Calculated properties

TiTaAlC [P-3m1] by r²SCAN -> Fermi-level DOS including spin-orbit effects 0.23 per eV per atom, cohesive energy including spin-orbit coupling 6.55 eV/atom
IrFe4Mo [F-43m, No. 216] by r²SCAN -> Fermi-level DOS including spin-orbit effects 0.76 per eV per atom
Cu2Pt5Ge [Pbam, No. 55] by r²SCAN -> Fermi-level DOS including spin-orbit effects 0.61 per eV per atom
NiBaSbH2 [P6_3/mmc, No. 194] by r²SCAN -> Fermi-level DOS including spin-orbit effects 0.32 per eV per atom